Calculated properties

formula; system; method; remark; differential permittivity along c averaged over fields from −1 to +1 MV/cm; induced dipole moment per unit volume at 1 MV/cm along +c or −c, whichever is dielectrically stiffer [μC cm⁻²]; volumetric energy density stored at a c-axis bias of 1 MV/cm of the stiffer polarity [J/cm³]; P(1 MV/cm) − P(0) along c in the softer sense [μC cm⁻²]; capacitive energy density at a c-axis field of 1 MV/cm (dielectrically softer polarity) [J/cm³]
Al/Sb co-substituted rutile TiO2 (1 Al and 1 Sb per 8 f.u., each replacing one Ti); energetically preferred among the configurations studied, no residual stress, space group No. 44 (Imm2), a ≤ b (ideal rutile host axes), monodomain at 0 K with strain held fixed; r2SCAN+rVV10 with PBEsol's Born charges and ε∞; "this method missed its lab check; functionals disagree on whether it's polar; undoped rutile TiO2 comes out much too soft"; 102; 8.84; 4.28; 9.00; 4.36